First-principles data

Crystal	Case	Theory	Local magnetic moment in the atomic spheres of the C at 4.48 fs [μB]	Local magnetic moment in the atomic spheres of the C at 9.33 fs [μB]	Local magnetic moment in the atomic spheres of the C at 13.99 fs [μB]	Local magnetic moment in the atomic spheres of the C at 20.88 fs [μB]	Local magnetic moment in the atomic spheres of the C at 29.58 fs [μB]	Local magnetic moment in the atomic spheres of the C at 38.38 fs [μB]
adsorbate-free TaC(100)	recoil ejection of C from the surface, kick along the outward normal to the C atom, which has 5 C-Ta bonds to the surface and is outermost, 0.79 nm² cell at 0 K, one trajectory after a recoil of 9.255 eV	r²SCAN molecular dynamics	0.00	0.00	0.00	0.80	1.00	1.05